Calculations on an O atom (bonded to 1 Ga and 2 Zn; 2.64 Å from the defect) at interstitial H (charge -1; as a hydroxyl; nearest metals Zn at 2.3 Å, Zn at 2.5 Å, Zn at 2.8 Å, Zn at 3.0 Å and Zn at 3.4 Å) in amorphous Ga-Zn oxide (Ga:Zn = 1:5) with r2SCAN (remark: such values missed their lab check; a learned potential made the glass; metals trap two of the electrons, and in HSE06 such forms are almost never as stable as charge +1; includes a lasting rearrangement of the glass) yield a NQCC C_Q for ¹⁷O of 3.91 MHz and a quadrupole asymmetry parameter η of 0.47.

Calculations on an O atom (bonded to 4 In; 3.35 Å from the defect) at interstitial H (charge -1; as H on metal; nearest metals In at 1.8 Å, In at 1.9 Å, In at 3.0 Å, In at 3.5 Å and Zn at 3.6 Å) in amorphous oxide of In and Zn in the atomic ratio 5:1 with r2SCAN (remark: such values missed their lab check; a learned potential made the glass; usually not the lowest form at this charge) yield a NQCC C_Q for ¹⁷O of 1.22 MHz and a quadrupole asymmetry parameter η of 0.12.

Calculations on an O atom (bonded to 1 Ga and 3 Zn at 1.88 to 2.09 Å) in amorphous Ga-Zn oxide (Ga:Zn = 1:2) (defect-free, quenched sample 6) with HSE06 on r2SCAN geometries (remark: such values missed their lab check; a learned potential made the glass) yield a NQCC C_Q for ¹⁷O of 1.66 MHz.

Calculations on an O atom (bonded to 2 In and 1 Ga; to 3 In and 1 Ga without the defect; 3.31 Å from the defect) at an O vacancy holding two H (charge +2; as one H on metal and a hydroxyl; the missing O was bonded to 1 In and 2 Ga; nearest metals Ga at 1.8 Å, Ga at 2.0 Å, In at 2.6 Å, In at 3.3 Å and In at 3.3 Å) in amorphous oxide of In and Ga in the atomic ratio 2:1 with r2SCAN (remark: such values missed their lab check; a learned potential made the glass; includes a lasting rearrangement of the glass) yield a NQCC C_Q for ¹⁷O of -3.23 MHz and a quadrupole asymmetry parameter η of 0.77.

Calculations on an O atom (bonded to 2 Ga and 1 Zn; 2.69 Å from the defect) at interstitial H (charge -1; as H on metal; nearest metals Zn at 1.7 Å, Ga at 1.8 Å, Zn at 3.1 Å, Zn at 3.2 Å and Ga at 3.2 Å) in amorphous oxide of Ga and Zn in the atomic ratio 1:1 with HSE06 on r2SCAN geometries (remark: such values missed their lab check; a learned potential made the glass; usually not the lowest form at this charge) yield a NQCC C_Q for ¹⁷O of 4.60 MHz.

With LAK on r2SCAN geometries, we obtain for an O atom (bonded to 1 In and 2 Ga; 3.41 Å from the defect) at interstitial H (charge +1; as a hydroxyl; nearest metals Ga at 2.3 Å, Ga at 2.5 Å, Ga at 2.6 Å, Ga at 3.0 Å and Ga at 3.2 Å) in amorphous In-Ga oxide (In:Ga = 1:5) (remark: such values missed their lab check; a learned potential made the glass) a NQCC C_Q for ¹⁷O of 3.85 MHz.

With LAK on r2SCAN geometries, we obtain for an O atom (bonded to 2 Ga and 1 Zn; 2.87 Å from the defect) at an O vacancy with one H 3.4 Å away (charge +1; as H on metal; the missing O was bonded to 2 Ga and 1 Zn; the metals nearest to the vacant site are Ga at 1.7 Å, Ga at 2.0 Å, Zn at 2.1 Å, Ga at 3.3 Å and Zn at 3.4 Å) in amorphous oxide of Ga and Zn in the atomic ratio 2:1 (remark: such values missed their lab check; a learned potential made the glass) a NQCC C_Q for ¹⁷O of 5.16 MHz.

Calculations on an O atom (bonded to 1 In and 3 Zn; 3.10 Å from the defect) at an O vacancy (charge 0; the missing O was bonded to 1 In and 2 Zn; nearest metals In at 1.3 Å, Zn at 1.7 Å, Zn at 2.7 Å, Zn at 2.8 Å and Zn at 3.2 Å) in amorphous In-Ga-Zn-O (In:Ga:Zn = 5:1:6) with r2SCAN (remark: such values missed their lab check; a learned potential made the glass; includes a lasting rearrangement of the glass) yield a NQCC C_Q for ¹⁷O of -1.73 MHz and a quadrupole asymmetry parameter η of 0.80.

With LAK on r2SCAN geometries, we obtain for an O atom (bonded to 2 In, 1 Ga and 1 Zn; 2.79 Å from the defect) at an O vacancy with one H 3.7 Å away (charge -1; as H on metal; the missing O was bonded to 1 In, 1 Ga and 1 Zn; the metals nearest to the vacant site are In at 2.2 Å, In at 2.6 Å, Ga at 3.3 Å, Zn at 3.6 Å and Ga at 3.8 Å) in amorphous In-Ga-Zn-O (In:Ga:Zn = 2:1:1) (remark: such values missed their lab check; a learned potential made the glass; it may ionize in a larger cell; metals trap two of the electrons, and in HSE06 such forms are almost never as stable as charge +1; includes a lasting rearrangement of the glass) a NQCC C_Q for ¹⁷O of -0.98 MHz.

With r2SCAN, we obtain for an O atom (bonded to 2 In and 2 Zn; 3.39 Å from the defect) at an O vacancy (charge 0; the missing O was bonded to 2 In and 2 Zn; nearest metals Zn at 1.7 Å, In at 2.1 Å, In at 2.1 Å, Zn at 2.7 Å and Zn at 3.3 Å) in amorphous oxide of In and Zn in the atomic ratio 1:2 (remark: such values missed their lab check; a learned potential made the glass; it may ionize in a larger cell) a NQCC C_Q for ¹⁷O of 2.31 MHz and a quadrupole asymmetry parameter η of 0.57.

With HSE06 on r2SCAN geometries, we obtain for an O atom (bonded to 4 Zn; 3.25 Å from the defect) at an O vacancy (charge 0; the missing O was bonded to 4 Zn; nearest metals Zn at 1.7 Å, Zn at 1.7 Å, Zn at 1.8 Å, Zn at 2.4 Å and Zn at 3.2 Å) in amorphous oxide of In and Zn in the atomic ratio 1:5 (remark: such values missed their lab check; a learned potential made the glass) a NQCC C_Q for ¹⁷O of -1.65 MHz.

With r2SCAN, we obtain for an O atom (bonded to 3 Ga at 1.80 to 2.06 Å) in amorphous Ga2O3 (defect-free, quenched sample 7) (remark: such values missed their lab check; a learned potential made the glass) a NQCC C_Q for ¹⁷O of 5.31 MHz and a quadrupole asymmetry parameter η of 0.15.

Calculations on an O atom (bonded to 2 In and 1 Ga; 2.88 Å from the defect) at an O vacancy holding one H (charge +1; as H on metal; the missing O was bonded to 2 In and 1 Ga; nearest metals Ga at 1.8 Å, In at 2.2 Å, In at 2.3 Å, In at 3.6 Å and Ga at 3.7 Å) in amorphous In-Ga-Zn-O (In:Ga:Zn = 3:2:1) with LAK on r2SCAN geometries (remark: such values missed their lab check; a learned potential made the glass) yield a NQCC C_Q for ¹⁷O of 4.95 MHz.

With HSE06 on r2SCAN geometries, we obtain for an O atom (bonded to 3 Ga and 2 Zn at 1.90 to 2.48 Å) in amorphous In-Ga-Zn-O (In:Ga:Zn = 1:4:1) (quenched sample no. 4, free of defects) (remark: such values missed their lab check; a learned potential made the glass) a NQCC C_Q for ¹⁷O of 3.10 MHz.

With LAK on r2SCAN geometries, we obtain for an O atom (bonded to 3 In; to 4 In without the defect; 2.44 Å from the defect) at an O vacancy (charge 0; the missing O was bonded to 3 In; nearest metals In at 1.6 Å, In at 1.8 Å, In at 2.3 Å, Ga at 3.6 Å and In at 3.8 Å) in amorphous oxide of In and Ga in the atomic ratio 3:1 (remark: such values missed their lab check; a learned potential made the glass) a NQCC C_Q for ¹⁷O of 4.21 MHz.

With HSE06 on r2SCAN geometries, we obtain for an O atom (bonded to 3 In and 1 Ga at 1.90 to 2.28 Å) in amorphous In-Ga oxide (In:Ga = 1:2) (defect-free, quenched sample 7) (remark: such values missed their lab check; a learned potential made the glass) a NQCC C_Q for ¹⁷O of 2.16 MHz.